Computed values

r2SCAN+SOC gives tellurium-site iodine (next to 1 Sn, 1 Ti and 1 Zr) in zirconium titanium tin telluride Zr2TiSnTe8 in P2/m (1/16 substitution) an average DOS within approximately ±0.4 eV of the Fermi level of 0.336 states/eV per atom.

GGA-PBEsol predicts that tin-site cadmium in Ca3Ir4Sn4 intermetallic in I-42m (1/12 substitution) has an average DOS within approximately ±0.4 eV of the Fermi level of 0.481 states/eV per atom.

SCAN+rVV10 gives manganese-site bismuth in rock-salt MnN (1/16 substitution) (remark: not the ground state) an average DOS within approximately ±0.4 eV of the Fermi level of 0.354 states/eV per atom, a spin polarization near E_F of 42.97 % and a largest on-site spin moment of 3.760 μ_B.

r2SCAN+D3(BJ) gives Pb substituting for Ta in 2H-TaSe2 in P63/mmc (12.5% Pb) (remark: doubtful: the cells may differ in a second way, such as a distortion that only some of them made, so their differences needn't come from the stated change) an average DOS within approximately ±0.4 eV of the Fermi level of 0.568 states/eV per atom.

r2SCAN+SOC predicts that Ti substituting for Zr in ScHfZr2N in P2/m (1 in 12) has an average DOS within approximately ±0.4 eV of the Fermi level of 0.844 states/eV per atom.

r2SCAN+D3(BJ) predicts that the zirconium titanium tantalum nitride ZrTi2TaN4 in P2/m has an average DOS within approximately ±0.4 eV of the Fermi level of 0.393 states/eV per atom.

vdW-DF3-opt1 gives a neutral V vacancy in VB3 in C2/m (24-atom cell) an average DOS within approximately ±0.4 eV of the Fermi level of 0.238 states/eV per atom.

HISS predicts that a neutral interstitial oxygen atom in zirconium tantalum carbide Zr3Ta5C8 in Cm (cell size N_atoms = 48) has an average DOS within approximately ±0.4 eV of the Fermi level of 0.202 states/eV per atom.

r²SCAN gives rhodium-site platinum (site 2 of 2) in Ru3Rh2Co7 intermetallic in P3m1 (12.5% Pt-doped) an average DOS within approximately ±0.4 eV of the Fermi level of 0.953 states/eV per atom, a spin polarization near E_F of -28.44 %, a net magnetic moment of the simulation cell (spin only) of 57.79 μ_B and a largest on-site spin moment of 2.053 μ_B.

rVV10 predicts that a neutral vacant sulfur site (next to 2 Mo and 1 Nb) in MoNbS2Se2 in Pmm2 (cell size N_atoms = 24) has an average DOS within approximately ±0.4 eV of the Fermi level of 0.542 states/eV per atom.

HSE predicts that carbon-site germanium (next to 3 Mo and 3 Zr) in zirconium titanium molybdenum carbide Zr2TiMoC4 in R3m (1/16 substitution) (remark: doubtful: the cell, or its vacuum, may be too small for this result) has an average DOS within approximately ±0.4 eV of the Fermi level of 0.150 states/eV per atom.

TM gives a neutral vacant strontium site in strontium cobalt copper phosphide Sr2CoCuP2 in P-6m2 (cell size N_atoms = 24) an average DOS within approximately ±0.4 eV of the Fermi level of 0.491 states/eV per atom, a spin polarization near E_F of -31.64 % and a largest on-site spin moment of 1.412 μ_B.